[revPBE] Cr [Im-3m] (remark: in its own antiferromagnetic order): net spin moment = 0.0 μ_B/atom
[SCAN] rutile-type CrO2: net spin moment = 0.7 μ_B/atom; vs observed: saturation moment per atom 0.677 μB (extrapolated to 0 K)